Simulation summary

| Compound | Symmetry | Theory | Remark | BaCoO2–SrCoO2 mixing energy (P3121 endmembers as reference) [meV per atom] |
|---|---|---|---|---|
| BaSr2Co3O6 | C2 | GGA-PBE | doubtful: it includes the strain energy of another functional's geometry | 0.116 |